| crystal | method | remark | calculated slab band gap [eV] |
|---|---|---|---|
| amorphous SiO2/largely crystalline HfO2 with an oxide layer of 50% Ta and 50% Y, at 3.6×10¹⁴ cations/cm² | r2SCAN with HSE06's opening | a learned potential made the glass; this method failed its lab check | 4.892 |
| a-SiO2/largely crystalline HfO2 stack with a dipole layer of 75% Po/25% Ta oxide | r2SCAN with HSE06's opening | a learned potential made the glass | 3.719 |
| amorphous SiO2/largely crystalline HfO2 with an oxide layer of 50% Ga and 50% Ta | r2SCAN with HSE06's opening | a learned potential made the glass | 4.898 |
| amorphous SiO2/largely crystalline HfO2 with an oxide layer of 75% Dy and 25% Ti | r2SCAN with HSE06's opening | a learned potential made the glass; 4f levels left out | 4.654 |
| a-SiO2/largely crystalline HfO2 stack with a dipole layer of 75% V/25% Lu oxide | r2SCAN with HSE06's opening | a learned potential made the glass | 3.086 |